Calculated properties

## amorphous Si3N4 film surface with NH2 and NH site densities of 4.3 and 4.3 nm⁻², respectively, TiBr4 adsorbed, surface cell area 1.16 nm², p = 10 Pa
transition-state theory on ωB97M-V//r²SCAN+rVV10 results
remark: not checked against measurements; includes a surface proton's move; one patch of a glass that a learned potential made; the slab has a lower form
common logarithm of the fraction of sites occupied by the intact molecule at equilibrium at 250 °C, disregarding reactions: 0.0

## a-SiO2 with an OH site density of 4.1 sites/nm², TiI4 adsorbed, surface cell area 1.45 nm², p = 10 Pa
transition-state theory on rev-vdW-DF2//r²SCAN+rVV10 results
remark: not checked against measurements; one patch of a glass that a learned potential made; the slab has a lower form
common logarithm of the fraction of sites occupied by the intact molecule at equilibrium at 250 °C, disregarding reactions: -9.6

## bare (110) face of tungsten, NH3 adsorbed on a full inhibitor layer of acetylacetone (enol) (bound by Hacac → C5H7O2* + ½ H2; 2.7 per nm²), surface cell area 1.48 nm², p = 10 Pa
transition-state theory on r²SCAN+rVV10 results
remark: this method missed its lab check on layers' densities and losses
common logarithm of the fraction of sites occupied by the intact molecule at equilibrium at 250 °C, disregarding reactions: -9.0

## bare (0001) face of ruthenium, MoO2Cl2 adsorbed on a full inhibitor layer of trimethoxy(propyl)silane (bound by Si(nPr)(OMe)3 → SiC6H15O3* + ½ H2; 1.9 per nm²), less one molecule per cell,, surface cell area 1.57 nm², p = 10 Pa
transition-state theory on optB88-vdW//r²SCAN+rVV10 results
remark: not checked against measurements; with estimated vibrations
common logarithm of the fraction of sites occupied by the intact molecule at equilibrium at 400 °C, disregarding reactions: 0.0